First-principles data

formula & space group & functional & unit cell dimension a [angstrom] & measured \\
\hline
SrN$_2$O$_6$ & Pa$\bar{3}$, #205 & PBE+D3 & 7.827 & a = 7.83 Å (G2_1 type, cubic) \\
rock-salt PbSe & - & MS2 & 6.118 & a = 6.152 Å (rock-salt) \\